Calculated properties

B-Ta2O5 in No. 15, zinc-for-tantalum substitution (Zn_Ta) | r²SCAN | distance from the Zn atom to its nearest neighbour, O (charge +2): 1.83 Å | displacement of the Zn atom from the lattice site (charge +2): 1.43 Å | distance from the Zn atom to its nearest neighbour, O (charge +1): 1.83 Å | displacement of the Zn atom from the lattice site (charge +1): 1.22 Å | distance from the Zn atom to its nearest neighbour, O (charge -3): 1.95 Å | displacement of the Zn atom from the lattice site (charge -3): 0.03 Å